Simulation summary

crystal  case  functional  remark  E_t − E_v (+1/0), Si [eV]
interstitial Si near the interface of SiO2 on Si(001) (model 3)  4.2 Å from interface 1 on the a-SiO2 side, q = +2: 4 O neighbours, q = 0: 3 O + 1 Si neighbours  HISS  one site in one model; the defect moves or rebonds away from this site; the same calculation in HSE06 missed its lab check  0.30